Simulation summary

r2SCAN+SOC predicts that W3CrB4 (P1) has a density of states within about 0.4 eV of the Fermi level of 0.416 states/eV per atom.
HSE gives Ge substituting for C in rock-salt TiC (Fm-3m) (1 in 27) a density of states within about 0.4 eV of the Fermi level of 0.110 states/eV per atom.
BLYP gives ZrHf2O (C2) a density of states within about 0.4 eV of the Fermi level of 0.630 states/eV per atom.
r²SCAN gives Al4Pd3Y2Mg (P-4m2) a density of states within about 0.4 eV of the Fermi level of 0.556 states/eV per atom.
WC predicts that Ti2ScSr3O9 (P-3m1) has a density of states within about 0.4 eV of the Fermi level of 0.425 states/eV per atom.
r2SCAN+D3(BJ) predicts that TcSrO3 (Imma) has a density of states within about 0.4 eV of the Fermi level of 0.637 states/eV per atom.
optB88-vdW predicts that a neutral vacancy on the palladium sublattice (V(Pd)) (site 2 of 4) in Pd9TiMg2 (P4/mmm) (cell size N_atoms = 48) has a density of states within about 0.4 eV of the Fermi level of 0.808 states/eV per atom.
r²SCAN gives TiZrSiGe (Pm) (remark: doubtful: the average over energy may be far from the value at the Fermi level itself, and can even change the other way) a density of states within about 0.4 eV of the Fermi level of 0.413 states/eV per atom.
vdW-DF-C09 gives a silicon substitutional on carbon (Si(C)) (site 2 of 2) in MoTiC2 (R3m) (Si doping level: 12.5%) a density of states within about 0.4 eV of the Fermi level of 0.186 states/eV per atom.
r2SCAN+SOC predicts that an oxygen substitutional on nitrogen (O(N)) in Hf3GeCN (P-3m1) (O doping level: 25%) has a density of states within about 0.4 eV of the Fermi level of 0.311 states/eV per atom.
DFT-LDA predicts that a selenium substitutional on chlorine (Se(Cl)) in AgRb2Br3Cl (Amm2) (Se doping level: 25%) has a density of states within about 0.4 eV of the Fermi level of 0.341 states/eV per atom.
TPSS gives an antimony substitutional on tin (Sb(Sn)) in SnC (R-3m) (on 1 of 14 sublattice sites) a density of states within about 0.4 eV of the Fermi level of 0.214 states/eV per atom.